DFT results

At the HSE06 hybrid DFT level, Mo2GeN (P63/mmc) shows a calculated bandgap energy of 0.00 eV.

According to r2SCAN meta-GGA, Al5N2P2Sb (R3m) has a calculated bandgap energy of 0.00 eV.

According to DSH, GaAlB2N4 (R3m) has a calculated bandgap energy of 4.81 eV.

According to HSE06 hybrid DFT, Mo2P3 (P-6m2) ((0001) biaxial strain, ε∥ = +2.25%, ε⊥ = 0) has a calculated bandgap energy of 0.00 eV.